Calculated properties

formula, space group, system, theory, remark, result
Sc3TaCo4, "P4/mmm, No. 123", "neutral antisite Ta on the Co sublattice (8-fold site), 32-atom simulation cell", r2SCAN meta-GGA, -, "near-Fermi-level density of states (DOS, window half-width ≈ 0.4 eV) 0.488 states/eV per atom; DOS spin polarization near EF 43.22 %; net spin magnetic moment per cell 11.87 μB; largest atomic spin magnetic moment 1.300 μB"
Mg5HfAu6, C2/m, "(100) surface, 13.9 Å film", HISS, -, calculated E_gap 0.00 eV
(100) La3RhAu surface, "Cmcm, No. 63", film thickness 8.2 Å, r2SCAN meta-GGA, -, surface energy per unit area 0.92 J m-2
YAlO3, Imma, -, mBJ, doubtful, orientationally averaged effective hole mass (harmonic average) 1.206 m_0